DFT results

1. Sr3SeO6 (space group No. 14): r2SCAN shifted to the HSE06 gap onset of direct absorption at 1 per μm 5.14 eV, calculated onset above band gap 0.39 eV, onset of direct absorption at 10 per μm 5.88 eV, direct absorption at 589 nm 0.00 per μm, efficiency of an ideal solar cell 0.5 μm thick by direct absorption 0.0 %
2. PdHfF6 (space group No. 148): r2SCAN shifted to the HSE06 gap onset of direct absorption at 1 per μm 4.46 eV, calculated onset above band gap 0.03 eV, onset of direct absorption at 10 per μm 4.52 eV, direct absorption at 589 nm 0.00 per μm, efficiency of an ideal solar cell 0.5 μm thick by direct absorption 0.0 %
3. BaSm2PtO5 (space group No. 127): r2SCAN shifted to the HSE06 gap (remark: 4f levels left out) onset of direct absorption at 1 per μm 4.01 eV, calculated onset above band gap 0.12 eV, onset of direct absorption at 10 per μm 4.33 eV, direct absorption at 589 nm 0.00 per μm, efficiency of an ideal solar cell 0.5 μm thick by direct absorption 0.0 %
4. Bi4Ti3O12 (space group Pc): r2SCAN shifted to the HSE06 gap + spin-orbit coupling onset of direct absorption at 1 per μm 4.01 eV, calculated onset above band gap 0.32 eV, onset of direct absorption at 10 per μm 4.31 eV, direct absorption at 589 nm 0.00 per μm, efficiency of an ideal solar cell 0.5 μm thick by direct absorption 0.1 %